{"compound": "Gd2O2Te", "space_group": "I4/mmm", "method": "DFT (r2SCAN)", "unsigned quadrupole coupling constant (QCC) of O [MHz]": 0.414, "maximum oxygen nuclear quadrupole resonance (NQR) frequency [MHz]": 0.124, "EFG tensor eigenvalue V_zz for Te [×10²¹ V/m²]": -1.90, "tellurium electric field gradient (EFG) asymmetry parameter": 0.03}
{"compound": "Mg2GaCr3S8", "space_group": "R-3m", "method": "DFT (r2SCAN)", "unsigned quadrupole coupling constant (QCC) of Ga [MHz]": 3.49, "maximum gallium nuclear quadrupole resonance (NQR) frequency [MHz]": 1.75, "EFG tensor eigenvalue V_zz for Cr [×10²¹ V/m²]": -1.00, "chromium electric field gradient (EFG) asymmetry parameter": 0.61, "unsigned quadrupole coupling constant (QCC) of Cr [MHz]": 3.63, "maximum chromium nuclear quadrupole resonance (NQR) frequency [MHz]": 1.92}